Relaxed structures from a DFT study of Ga on Si's site near the interface of amorphous SiO2 on amorphous InGaZnO4

They can include metastable forms and reference structures, such as a clean host or a free molecule. Learned potentials proposed many of the starting structures, and made any amorphous part.

A periodic cell (Ga21In20O150Si34Zn20, net moment 1 μB), relaxed in HSE06:
245
Lattice="11 0 0 0 11 0 0 0 26.3236" pbc="T T T"
O 6.91 4.559 0.086
Si 9.327 10.067 0.067
O 7.638 9.973 0.166
O 9.789 0.542 0.328
O 6.758 1.903 0.522
O 1.544 7.528 0.55
Zn 8.887 2.139 0.589
O 4.669 3.766 0.593
Zn 0.437 5.815 0.585
Ga 6.298 0.156 0.738
O 2.18 2.529 0.727
O 2.226 10.502 0.832
In 5.401 5.817 0.94
O 9.535 6.076 0.967
O 6.662 7.47 1.108
O 9.998 9.059 1.172
In 8.625 7.61 1.88
Zn 2.999 3.891 1.993
Ga 0.908 8.709 1.958
In 1.929 1.026 2.208
O 9.07 3.213 2.176
O 1.044 4.747 2.196
O 6.031 10.751 2.486
O 4.314 5.418 2.69
Zn 4.594 9.383 2.771
Ga 10.697 3.609 2.873
O 2.703 8.468 2.875
O 10.943 7.481 3.107
O 0.746 10.262 3.116
O 5.983 2.832 3.211
O 0.445 2.003 3.314
Zn 7.85 2.491 3.442
O 3.507 10.941 3.392
O 3.119 2.54 3.452
O 8.152 8.548 3.659
Ga 5.539 4.504 3.812
Zn 3.647 6.992 3.779
O 7.005 5.603 3.931
Zn 0.783 5.904 3.922
Zn 7.404 10.298 3.863
In 5.036 1.199 4.043
O 8.543 0.845 4.231
Ga 2.219 9.866 4.186
O 5.128 8.206 4.299
O 10.349 4.516 4.508
In 10.623 0.624 4.652
In 9.928 8.164 4.796
Zn 6.829 7.389 4.865
O 2.4 6.128 4.953
Ga 2.545 2.197 5.182
O 6.167 10.887 5.283
O 1.717 0.556 5.409
In 8.4 4.934 5.385
O 4.746 4.573 5.471
O 7.281 3.166 5.607
O 2.604 9.012 5.73
O 10.532 9.844 5.716
O 8.572 6.946 5.832
O 4.236 1.87 5.918
Zn 5.057 9.313 6.002
O 0.171 7.013 6.112
O 10.091 1.859 6.31
O 1.853 3.552 6.268
Zn 10.858 3.651 6.349
Ga 3.135 4.972 6.303
In 7.916 1.256 6.363
Ga 1.872 7.525 6.535
Ga 5.635 3.525 6.757
O 6.229 7.956 6.984
O 9.437 4.786 7.292
In 1.987 10.482 7.272
O 2.974 6.375 7.46
Ga 10.002 6.621 7.521
O 8.168 10.519 7.46
O 6.113 1.837 7.613
Zn 10.032 9.829 7.598
O 4.233 10.15 7.577
Ga 4.487 0.971 7.665
O 6.577 4.912 7.69
O 3.977 3.887 7.907
Ga 7.523 8.859 7.912
O 2.724 1.259 8.189
O 1.565 8.617 8.195
O 9.212 8.127 8.259
Zn 10.341 1.653 8.35
Zn 5.699 6.627 8.404
O 8.469 2.232 8.451
Ga 2.374 3.019 8.462
O 0.298 10.98 8.46
Ga 7.95 4.031 8.613
O 0.541 3.255 8.744
O 0.354 6.158 8.792
Ga 6.788 1.491 9.407
In 2.282 6.968 9.411
O 4.344 7.636 9.501
O 6.843 9.128 9.617
O 5.01 0.712 9.682
Ga 10.771 4.678 9.669
In 4.744 9.615 9.73
Zn 4.809 4.081 9.833
O 6.606 3.308 9.935
O 8.939 4.889 9.935
Zn 0.898 9.639 10
O 3.098 3.015 10.255
O 6.299 6.142 10.436
O 3.488 5.555 10.572
O 2.839 10.115 10.738
O 7.648 0.727 10.834
In 8.33 9.708 10.924
O 10.292 10.346 10.881
In 3.128 1.113 10.996
O 1.376 7.986 11.102
Ga 7.931 5.836 11.229
O 0.522 4.967 11.333
Ga 4.78 6.731 11.315
O 9.763 2.495 11.457
Zn 2.357 4.282 11.528
O 8.979 7.266 11.69
In 7.739 2.645 11.823
Ga 10.579 0.887 11.886
O 1.275 1.583 12.001
O 4.756 8.492 12.042
O 5.726 2.489 12.354
In 0.124 6.903 12.366
Zn 10.56 3.834 12.629
O 7.597 4.624 12.577
In 2.696 8.899 12.717
O 7.57 9.496 12.838
O 3.607 1.115 13.056
O 4.569 5.707 13.067
O 2.193 6.846 13.39
O 9.928 0.032 13.457
Si 5.109 1.536 13.536
O 2.461 4.163 13.458
Zn 8.507 7.902 13.542
Ga 5.755 9.19 13.525
O 5.923 0.134 13.696
O 10.237 5.493 13.665
O 10.4 8.376 13.729
O 1.373 10.115 13.734
Zn 7.906 0.197 13.828
In 5.957 4.224 13.888
Si 3.126 5.613 13.896
In 1.921 2.061 14
O 8.23 2.105 14.026
O 10.865 2.681 14.154
Si 10.853 9.864 14.168
O 6.657 7.746 14.391
O 4.079 9.165 14.489
O 5.065 2.559 14.756
Si 9.478 2.55 14.987
Si 9.765 5.462 15.209
O 8.652 6.641 15.431
O 6.367 5.295 15.523
O 3.444 5.617 15.479
O 9.125 4.026 15.568
Si 7.004 6.727 15.62
O 10.444 10.026 15.746
O 2.061 1.958 15.975
O 0.042 5.744 16.139
Si 4.053 9.616 16.058
O 9.722 1.537 16.216
O 5.43 10.43 16.267
O 7.945 10.699 16.424
O 2.761 10.474 16.457
Si 9.539 10.998 16.658
Si 3.612 5.088 17.007
O 6.635 7.411 17.033
Si 2.486 0.942 17.115
O 4.382 3.697 17.068
O 4.156 8.38 17.078
Si 6.544 0.114 17.184
O 6.325 1.707 17.199
O 2.1 4.96 17.603
Si 0.614 5.58 17.623
O 3.83 1.346 17.929
Si 5.017 2.449 17.85
Si 5.243 7.482 17.863
O 4.491 6.068 17.956
O 1.33 0.833 18.246
O 9.923 10.813 18.206
O 0.658 7.066 18.265
O 10.604 4.68 18.518
O 6.505 10.543 18.7
Si 10.945 0.763 19.04
O 10.189 2.178 19.187
O 5.523 2.882 19.306
O 5.705 8.107 19.297
Si 10.398 3.658 19.746
Si 1.13 7.499 19.729
O 2.63 8.103 19.691
Si 5.868 9.632 19.864
O 3.108 4.475 20.342
O 4.348 10.027 20.29
O 0.155 8.613 20.359
O 0.205 0.206 20.53
Ga 4.764 3.715 20.64
O 0.736 3.633 20.662
O 9.147 4.093 20.697
O 1.118 6.223 20.719
O 4.995 5.584 20.791
Si 3.325 8.94 20.891
Si 1.724 4.799 21.132
O 6.714 9.786 21.223
Si 0.583 9.857 21.309
O 2.16 9.746 21.661
O 4.035 7.858 21.888
Si 4.923 6.539 22.126
O 4.885 2.99 22.249
Si 8.818 3.927 22.272
O 6.478 6.878 22.326
O 7.526 3.001 22.507
O 1.93 4.804 22.717
O 10.829 9.779 22.712
O 8.887 7.992 22.819
Si 6.769 10.335 22.763
O 6.103 0.793 22.944
O 10.158 3.403 23.005
O 8.526 5.375 22.996
Si 6.112 2.398 23.069
O 8.352 10.563 23.063
Si 7.83 6.84 23.185
O 4.351 5.669 23.378
Si 9.432 9.421 23.39
O 6.143 9.273 23.785
Si 2.918 5.113 23.939
O 5.899 2.844 24.616
Si 10.57 3.461 24.576
O 0.754 2.397 24.83
O 2.979 3.743 24.805
O 2.348 6.379 24.786
O 7.523 6.873 24.784
O 9.674 9.35 24.977
O 3.004 0.965 25.099
O 2.838 9.119 25.093
O 10.884 4.958 25.157
O 9.143 3.194 25.333
Si 2.263 2.402 25.433
In 8.692 5.278 25.634
In 6.19 8.464 25.626
Si 2.749 7.622 25.749
Si 3.201 10.525 25.874
Si 5.999 3.213 26.175
O 4.299 7.313 26.226
O 4.817 10.344 26.271

A periodic cell (Ga41In40O300Si69Zn40, charge +1), relaxed in HSE06:
490
Lattice="11 11 0 -11 11 0 0 0 26.3236" pbc="T T T"
O -4.103 4.549 0.014
O -6.21 10.312 0.001
Si -1.664 10.06 0.073
Si 9.321 10.098 0.121
O 4.722 10.314 0.096
O -3.354 9.964 0.167
O 7.634 9.961 0.229
O -1.207 11.531 0.368
O -4.267 12.889 0.399
O 6.716 12.896 0.388
O 1.588 7.47 0.503
O 9.756 11.56 0.489
O 1.584 18.493 0.537
Zn -2.159 2.167 0.582
Zn 0.458 5.798 0.583
Zn -2.126 13.121 0.552
O -6.343 14.744 0.566
O 4.655 14.772 0.553
Zn 0.47 16.814 0.605
O 2.185 2.5 0.719
Ga -4.707 11.146 0.718
Ga 6.27 11.162 0.709
O 2.164 13.506 0.711
O -8.827 10.45 0.823
O 2.079 10.433 0.798
In -5.581 5.801 0.928
In 5.396 5.789 0.916
O -1.448 6.042 0.986
O -4.314 7.45 1.121
O 6.666 7.432 1.125
O -1.432 17.014 1.084
O -0.982 9.04 1.16
O -0.975 20.032 1.151
In -2.344 7.59 1.89
Ga 0.945 8.737 1.881
In -2.361 18.609 1.87
Ga 0.951 19.725 1.925
Zn 2.996 3.872 1.978
Zn 3.016 14.876 1.968
O -1.929 14.211 2.136
O -1.933 3.222 2.182
O 1.066 4.731 2.198
In -9.079 12.007 2.197
In 1.88 12.011 2.179
O 1.071 15.732 2.201
O -4.942 10.783 2.485
O 6.047 10.82 2.478
O 4.317 5.402 2.673
Zn 4.601 9.418 2.665
O 4.334 16.424 2.682
O 2.713 8.479 2.819
Zn -6.377 9.393 2.755
Ga -0.304 14.614 2.85
Ga -0.299 3.607 2.865
O -8.262 8.473 2.86
O -0.017 7.49 3.073
O -10.237 10.266 3.125
O 0.733 10.258 3.124
O -0.002 18.504 3.11
O -4.984 13.832 3.215
O 6.001 13.863 3.186
O 0.479 2.019 3.339
O 3.495 10.96 3.313
O 0.433 13.007 3.309
O -7.48 10.94 3.38
O -7.839 13.529 3.442
Zn -3.129 13.456 3.393
O 3.121 13.547 3.436
Zn 7.861 13.497 3.462
O 8.174 8.571 3.639
Zn 3.671 7.011 3.723
O -2.816 8.557 3.665
Zn 7.41 10.319 3.828
Ga -5.455 15.503 3.799
Ga 5.559 15.526 3.808
Zn 3.675 17.999 3.774
O -3.98 5.632 3.949
Zn 0.81 5.912 3.897
Zn -3.583 10.303 3.863
O -3.992 16.605 3.9
Zn 0.808 16.906 3.9
In -5.964 12.208 4.038
In 5.021 12.227 3.986
Ga 2.239 9.866 4.135
O 5.143 8.243 4.203
Ga -8.758 9.853 4.177
O 8.561 11.847 4.236
O -2.447 11.854 4.244
O -5.848 8.229 4.304
O -0.645 4.537 4.486
O -0.645 15.51 4.493
In -0.36 0.619 4.65
In -0.366 11.629 4.663
Zn 6.838 7.415 4.793
In -1.011 8.179 4.766
In -1.054 19.171 4.782
O 2.432 6.168 4.943
Zn -4.135 7.414 4.876
O 2.416 17.141 4.948
O 6.163 10.926 5.243
Ga -8.456 13.207 5.16
Ga 2.548 13.215 5.165
O -4.818 10.912 5.291
In -2.588 15.935 5.331
In -2.583 4.944 5.379
O -9.26 11.562 5.418
O 1.729 11.573 5.393
O -6.237 15.591 5.465
O 4.76 15.589 5.466
O 7.3 14.172 5.593
O -8.399 9.013 5.733
O 2.672 9.045 5.684
O -0.438 9.85 5.73
O -3.734 14.189 5.668
O -0.478 20.85 5.73
O -2.358 6.957 5.834
O -2.432 17.947 5.798
Zn 5.045 9.375 5.91
O -6.757 12.898 5.936
O 4.245 12.888 5.889
Zn -5.922 9.323 6.008
O 0.241 7.029 6.093
O 0.167 18.008 6.111
O 1.838 3.587 6.183
O -0.902 1.862 6.303
Zn -0.135 3.652 6.298
Ga 3.132 4.961 6.271
In 7.913 12.239 6.344
O -0.918 12.857 6.332
O 1.853 14.562 6.266
Ga 3.144 15.978 6.293
In -3.098 12.258 6.37
Zn -0.153 14.652 6.35
Ga 1.957 7.543 6.479
Ga 1.868 18.522 6.528
Ga -5.39 14.498 6.748
Ga 5.654 14.533 6.738
O 6.185 7.979 6.872
O -4.736 7.964 6.986
In 1.994 10.496 7.242
O -1.531 4.785 7.284
In -9.019 10.486 7.269
O -1.616 15.785 7.273
O 3.193 6.445 7.399
Ga -0.973 6.635 7.465
O 4.252 10.171 7.549
O -2.813 10.529 7.48
O 8.11 10.498 7.464
O 2.973 17.374 7.457
Ga -1.022 17.615 7.503
Zn -0.951 9.823 7.601
O -6.762 10.154 7.58
Ga 4.49 11.996 7.628
O 6.124 12.846 7.593
Zn -1.017 20.84 7.603
O -4.401 4.915 7.679
Ga -6.518 11.97 7.678
O -4.902 12.84 7.664
O -4.579 15.876 7.824
O 3.915 3.919 7.897
Ga 7.473 8.809 7.891
Ga -3.446 8.86 7.928
O 3.987 14.887 7.9
Zn 5.254 6.656 7.992
O 1.614 8.61 8.133
O 2.728 12.269 8.161
O -1.825 19.113 8.242
O 1.579 19.62 8.203
Zn -0.636 1.669 8.323
O -1.756 8.121 8.265
O -8.267 12.258 8.254
Zn -5.281 6.624 8.398
O -10.712 10.977 8.442
Zn -0.667 12.645 8.357
O 8.481 13.227 8.443
Ga 2.37 14.025 8.441
O 0.318 10.972 8.472
O -2.552 13.231 8.494
Ga 2.406 3.027 8.554
Ga -3.031 4.029 8.602
Ga -3.087 15.033 8.613
O 0.412 6.142 8.726
O 0.53 14.255 8.731
O 0.575 3.249 8.771
O 0.343 17.16 8.775
In 2.254 7.016 9.393
Ga 6.811 12.476 9.379
In 2.288 17.958 9.4
O -6.642 7.626 9.496
O 4.347 7.671 9.479
Ga -4.208 12.485 9.452
Ga -0.212 4.696 9.638
O -4.136 9.138 9.63
O 6.813 9.085 9.604
In -6.246 9.6 9.739
In 4.741 9.658 9.685
O -5.981 11.69 9.727
O 5.014 11.74 9.666
Ga -0.235 15.682 9.654
Zn 4.809 15.066 9.819
Zn -6.09 15.248 9.785
O -2.044 4.914 9.914
O 6.617 14.299 9.92
O -2.072 15.918 9.887
Zn 0.907 9.704 10.023
Zn 0.895 20.618 9.975
O -4.394 14.259 10.075
O 3.084 14.023 10.243
O -7.81 14.054 10.307
O -4.7 6.132 10.431
O 3.417 5.632 10.552
O 3.484 16.554 10.577
O -4.789 16.971 10.62
O 2.837 10.139 10.722
O -8.148 10.106 10.764
O 10.268 10.308 10.829
O 7.643 11.69 10.822
In 8.315 9.645 10.901
O -0.729 10.379 10.883
O -3.421 11.725 10.942
In -2.672 9.703 10.964
In -7.853 12.112 10.957
In 3.144 12.132 11.004
O 1.363 8.024 11.107
O 1.383 18.978 11.092
Ga -3.065 5.839 11.216
Ga 4.733 6.813 11.248
Ga -3.053 16.865 11.169
O 0.514 4.984 11.319
Ga -6.217 6.717 11.315
O 0.503 15.964 11.327
O -1.263 2.492 11.4
Zn 2.364 4.317 11.528
O -1.253 13.495 11.48
Zn 2.345 15.283 11.526
O -2.031 18.303 11.648
O -2.041 7.288 11.693
Ga -0.46 0.873 11.79
In 7.711 13.631 11.79
O 1.257 1.534 11.912
Ga -0.418 11.903 11.908
In -3.271 13.62 11.909
O -6.235 8.48 12.048
O 1.282 12.587 12.009
O 4.72 8.523 12.055
O 5.705 13.482 12.342
In 0.117 6.916 12.361
In 0.14 17.899 12.355
Zn -0.529 3.865 12.57
O -3.386 4.611 12.559
Zn -0.469 14.847 12.64
O -3.21 15.65 12.563
In -8.309 8.898 12.703
In 2.688 8.916 12.74
O 7.552 9.458 12.837
O -3.444 9.498 12.882
O -5.213 13.696 12.902
O -7.378 12.237 13.045
O 4.494 5.792 13.053
O 3.606 12.113 13.07
O 4.583 16.703 13.077
O 2.143 6.862 13.448
O 9.92 11.039 13.387
O 2.208 17.853 13.385
O 2.457 4.161 13.468
Ga -5.243 9.158 13.536
Ga 5.746 9.179 13.535
O -1.064 11.029 13.469
Si 5.115 12.526 13.54
O 2.468 15.171 13.459
Zn -2.487 18.885 13.533
O -0.783 5.505 13.647
Zn -2.493 7.885 13.566
O -0.605 8.38 13.724
O -9.637 10.131 13.719
O 5.922 11.118 13.678
O -5.089 11.152 13.748
Zn 7.9 11.192 13.746
Si -5.95 12.509 13.749
In -4.933 15.596 13.679
O -0.726 16.51 13.684
O -0.601 19.38 13.69
O 1.377 10.117 13.765
In 1.798 2.012 13.9
Si 3.078 5.621 13.919
Zn -3.079 11.175 13.863
In 5.976 15.209 13.886
Si 3.137 16.617 13.901
In 1.93 13.074 14.008
O 8.192 13.092 13.996
O -0.199 2.701 14.082
O -2.753 13.072 14.074
Si -0.168 20.877 14.124
Si -0.147 9.86 14.182
O -0.126 13.679 14.162
O -4.343 7.733 14.419
O 6.642 7.668 14.371
O -6.904 9.175 14.493
O 4.097 9.187 14.535
O 5.114 13.538 14.768
Si -1.561 2.543 14.953
Si -1.498 13.533 15.015
Si -1.241 5.442 15.194
O -6.242 13.182 15.197
Si -1.206 16.452 15.223
O -2.338 6.634 15.433
O -2.339 17.622 15.436
O -1.916 4.018 15.53
O -4.627 5.276 15.524
O 3.503 5.574 15.484
O -4.611 16.242 15.52
O 3.433 16.634 15.49
Si -3.985 6.703 15.636
O -1.858 15.018 15.572
Si -3.979 17.698 15.635
O -0.643 21.028 15.683
O -0.573 10.004 15.755
O -9.159 12.787 15.862
O 2.105 12.983 15.979
O 0.045 5.676 16.123
Si -6.951 9.568 16.076
Si 4.062 9.668 16.098
O -1.298 1.537 16.183
O -1.263 12.518 16.244
O 0.056 16.73 16.164
O -5.607 10.445 16.337
O 5.392 10.552 16.318
O -8.31 10.337 16.443
O 2.753 10.495 16.514
O -3.063 10.693 16.45
O 7.891 10.756 16.488
Si 9.496 11.003 16.64
Si -1.459 10.977 16.682
Si -6.157 13.26 16.822
Si 3.625 5.107 17.037
O 6.641 7.365 17.04
Si -8.651 11.825 17.013
O 4.368 14.702 17.048
Si 3.599 16.097 17.017
O -4.334 7.367 17.061
O -6.801 8.326 17.069
O 4.208 8.423 17.105
Si 2.473 11.977 17.148
Si -4.447 11.082 17.245
O -4.689 12.696 17.25
O -6.483 14.77 17.239
Si 6.513 11.178 17.273
O 6.302 12.775 17.399
O 2.109 4.907 17.55
Si 0.601 5.49 17.614
O -7.236 12.363 17.601
O 2.102 15.966 17.638
Si 0.599 16.551 17.66
Si -5.726 7.441 17.887
Si 5.266 7.5 17.892
Si 4.95 13.512 17.94
O 4.47 6.102 17.999
O 3.786 12.394 18.017
O 4.495 17.042 17.99
O 9.931 10.747 18.162
O -1.082 10.766 18.225
O -9.677 11.785 18.245
O 1.27 11.893 18.222
O 0.61 6.963 18.281
O 0.6 18.035 18.307
O -0.372 4.518 18.465
O -0.407 15.605 18.509
O -4.458 10.526 18.75
O 6.474 10.557 18.767
Si -0.06 0.658 19.047
Si -0.081 11.742 19.06
O -0.846 2.05 19.247
O -0.911 13.116 19.224
O -5.261 8.081 19.307
O 5.768 8.095 19.31
O 5.34 14.099 19.404
O 2.63 19.136 19.622
Si -0.599 3.554 19.743
O 2.587 7.961 19.706
Si 1.198 18.393 19.749
Si 1.069 7.394 19.756
Si -0.67 14.609 19.751
Si -5.102 9.596 19.901
Si 5.846 9.612 19.91
O 3.032 4.529 20.221
O 4.297 9.927 20.27
O -6.621 9.983 20.318
O 0.13 8.557 20.361
Ga -6.278 15.148 20.429
O -10.749 11.004 20.474
O 0.257 11.153 20.517
O 3.098 14.93 20.465
O 1.415 17.025 20.561
O 0.211 19.379 20.561
O 0.719 3.514 20.661
O -1.84 4.067 20.669
O 0.98 6.115 20.732
O -5.629 13.476 20.655
O 0.62 14.548 20.705
Si 4.689 14.848 20.659
O -1.924 15.1 20.67
O 5.189 16.382 20.834
O 5.585 5.613 20.888
Si 3.316 8.802 20.886
Si -7.636 8.862 20.875
Si 1.706 4.709 21.073
Si 1.778 15.564 21.108
O -4.244 9.734 21.249
Si 0.601 9.794 21.301
O 6.652 9.759 21.291
Si 0.64 20.727 21.362
O -8.781 9.63 21.714
O 2.165 9.613 21.673
O -6.913 7.704 21.762
O 4.077 7.725 21.835
O -6.078 13.84 22.04
O 5.002 14.041 22.018
Si -5.989 6.413 22.062
Si 5.082 6.488 22.133
Si -2.133 3.948 22.253
Si -2.198 14.987 22.257
O -4.498 6.902 22.393
O -3.455 14.021 22.547
O 7.579 14.029 22.518
O 1.935 4.702 22.665
O 6.435 7.107 22.732
O -0.147 9.784 22.711
O 1.918 15.729 22.702
O -2.082 8.005 22.82
Si -4.197 10.301 22.778
Si 6.769 10.398 22.792
O -0.123 20.828 22.758
O -4.861 11.765 22.927
O 6.095 11.863 22.854
O -2.509 16.436 22.942
O -2.061 19.061 22.857
O -0.808 3.407 22.998
O -2.417 5.393 22.977
O 8.366 10.625 23.017
Si -4.831 13.352 23.032
Si 6.143 13.455 22.985
O -0.857 14.477 22.997
O -2.624 10.563 23.084
Si -3.124 6.844 23.193
O 4.383 5.506 23.257
O 4.367 16.581 23.322
Si -3.088 17.907 23.288
Si -1.534 9.426 23.396
Si 9.456 9.509 23.403
O -4.854 9.29 23.823
Si 2.938 5.047 23.859
Si 2.931 16.063 23.899
O 6.143 9.498 23.952
O -5.236 13.859 24.512
O 5.811 13.919 24.505
Si -0.415 3.444 24.57
Si -0.431 14.473 24.561
O 2.409 6.344 24.691
O 0.744 2.355 24.837
O 2.977 3.693 24.77
O -3.401 6.881 24.8
O 0.738 13.387 24.803
O 2.982 14.691 24.777
O 2.382 17.336 24.754
O -3.237 17.943 24.913
O -1.293 9.363 24.983
O -1.325 20.494 24.991
O -8.152 9.083 25.083
O 2.846 9.082 25.074
O -8.003 11.923 25.11
O 2.968 11.916 25.116
O -0.091 4.932 25.169
O -0.112 15.95 25.192
O -1.852 3.181 25.316
O -1.859 14.184 25.315
Si 2.259 2.368 25.422
Si 2.245 13.371 25.415
In -2.282 5.264 25.638
In -4.776 8.425 25.63
In 6.25 8.423 25.634
Si 2.78 7.567 25.687
In -2.267 16.247 25.735
Si 2.778 18.578 25.72
Si -7.816 10.482 25.883
Si 3.142 10.474 25.895
Si -5.048 14.201 26.086
Si 5.96 14.225 26.082
O -6.669 7.283 26.195
O 4.339 7.273 26.161
O -4.134 15.55 26.286
